Computed values

MoP [Pnma] was studied in HSE (remark: doubtful: it includes the strain energy of another functional's geometry), where its ΔE relative to the WC-type structure equals 112.2 meV/atom.